Calculated properties

TiCu2Al [P2/m] by DFT-PBEsol → density of states within about 0.2 eV of the Fermi level 0.850 states/eV per atom, mean Fermi velocity 3.151 10⁵ m/s, Drude plasma energy (mean over directions) 4.606 eV, resistivity times mean free path, ρλ (mean over directions) 9.018 10⁻¹⁶ Ω m²
Al2S2Se [I41md] by PET-MAD-S 1.6 (machine-learned potential) → elastic constant C44 23.50 GPa, Poisson's ratio (Hill average) 0.212, longitudinal speed of sound in a polycrystal 4.815 km/s, transverse speed of sound in a polycrystal 2.909 km/s, elastic Debye temperature 329.3 K
chalcopyrite CuBSe2 [I-42d, No. 122] by PET-OMat-S (machine-learned potential) (remark: without LO-TO splitting) → highest zone-center phonon frequency 566 cm-1
Ta3Cr5 [P4/mmm] by DFT-PBEsol → bulk modulus 244 GPa